Hf<sub>3</sub>TaS<sub>2</sub>Se<sub>6</sub> in P2/m, no. 10, neutral Hf-site vacancy (next to 4 S and 2 Se), 36-atom cell, μ<sub>i</sub> = μ<sub>i</sub>(pure element); DFT (LDA) (remark: doubtful: it includes the strain energy of another functional's geometry); E<sub>f</sub> 6.05 eV
Ti<sub>3</sub>Br<sub>2</sub>Cl<sub>4</sub> in P1, no. 1; PET-OMat-S+D3(BJ) (machine-learned potential); cell volume per atom 20.2 Å^3/atom
NiIn<sub>2</sub> in Fddd, no. 70; MACE-MPA-0 (machine-learned potential); cell volume per atom 18.8 Å^3/atom
clinopyroxene NaFeGe<sub>2</sub>O<sub>6</sub>; r2SCAN+rVV10 (remark: not the ground state); calculated widest DOS gap near the Fermi level E<sub>F</sub> 1.879 eV; calculated highest occupied to lowest unoccupied eigenvalue gap 1.879 eV
KNa<sub>2</sub>Au<sub>3</sub>P<sub>2</sub> in R-3m, no. 166; SevenNet-0+D3(BJ) (machine-learned potential); formation enthalpy -0.42 eV/atom
La2Ni2Ga in Cmmm, neutral Ni vacancy, 30-atom cell; DFT-PBEsol; density of states N(E) averaged over approximately E<sub>F</sub> ± 0.4 eV 0.806 states/eV per atom
Ga<sub>8</sub>P<sub>3</sub>As<sub>2</sub>Sb<sub>3</sub> in P3m1, no. 156, neutral Sb-on-P antisite defect (site 3 of 3), 48-atom cell, μ<sub>i</sub> = μ<sub>i</sub>(pure element); GAM (remark: doubtful: it includes the strain energy of another functional's geometry); E<sub>f</sub> 0.70 eV
Rb<sub>2</sub>NaNbOF<sub>5</sub> in I4mm, no. 107; DFT-r2SCAN (remark: doubtful: the average over energy may be far from the value at the Fermi level itself, and can even change the other way); density of states N(E) averaged over approximately E<sub>F</sub> ± 0.4 eV 0.280 states/eV per atom